r²SCAN run on tetragonal YZn3Ga in #107 finished: resistivity times mean free path along worst axis = 13.5 ×10⁻¹⁶ Ω m²
r²SCAN run on tetragonal YNi4In8 in #139 finished: resistivity times mean free path along worst axis = 19.4 ×10⁻¹⁶ Ω m²